LDA predicts that Cᵢ× in tetragonal YAuGa₆ (space group P4/mmm) (32-atom cell) has a density of states within about 0.4 eV of the Fermi energy of 0.340 states/eV per atom.
PBEsol predicts that tetragonal ZrPt₆Al (space group P4/mmm) has a density of states within about 0.4 eV of the Fermi energy of 0.448 states/eV per atom.
MS0 predicts that a vanadium substitutional on Ti in hexagonal Ti₃FeAl₃Si₂ (space group P6̄2m) (5.56% V) has a density of states within about 0.4 eV of the Fermi energy of 0.662 states/eV per atom.
HSE06 predicts that Ba2AgZn3In4 (space group P-4m2) has a density of states within about 0.4 eV of the Fermi energy of 0.458 states/eV per atom.